DFT results

O vacancy with added H near the amorphous Al$_2$O$_3$/amorphous InGa$_3$Zn$_2$O$_8$ interface, 0.3 Å from interface 1 on the amorphous InGa$_3$Zn$_2$O$_8$ side by DFT (r2SCAN) (remark: one site in one model; one charge is only metastable; the glass itself may hold the carrier; the passivant doesn't stay bonded at the defect; its depth differs with its charge; the same calculation in HSE06 missed its lab check) => trap energy E$_T$ − E$_V$ for the +2/+1 transition, with respect to the a-InGa$_3$Zn$_2$O$_8$ valence band -0.05 eV
an O vacancy with added N near the interface of amorphous HfO2 on amorphous InGa3Zn2O8, 0.1 Å into the amorphous HfO2 from interface 2 by DFT (r2SCAN) (remark: one site in one model; a metastable level in HSE06; the glass itself may hold the carrier; the same calculation in HSE06 missed its lab check) => trap energy E$_T$ − E$_V$ for the 0/-1 transition, with respect to the a-InGa$_3$Zn$_2$O$_8$ valence band 0.72 eV